First-principles data

At the r²SCAN level, RbGeO [I4/mmm, No. 139] (under 2 GPa) shows an average volume per atom of 24.4 Å3/atom.